DFT results

Within r2SCAN, Y6RhAg5 (Cmmm) is found to have a mean Bader basin volume (Y) of 16.7 Å³, a mean Bader basin volume (Rh) of 31.2 Å³ and a mean Bader basin volume (Ag) of 29.2 Å³. Sc4CoAu (C2/c) was studied in r2SCAN, where its absorption of a small sphere in water (400 to 700 nm) equals 16 μm²/μm³ and its absorption of a small sphere in water (700 to 1350 nm) equals 6.5 μm²/μm³.